Computed values

Sc2SiGe [Amm2]; HSE; ΔE_f: -0.9 eV/atom